DFT results

compound; system; method; remark; cation effective charge over the full polar displacement [e]
2D PbSnS₂ (SnS prototype), top Sn+S, bottom Pb+S; relaxed from a polar start; r2SCAN+rVV10; not checked against measurements; 4.4
single-layer SnS-type Pb₂STe with upper Pb/S and lower Pb/Te atoms; relaxed from a polar start; GGA-PBEsol; not checked against measurements; 4.2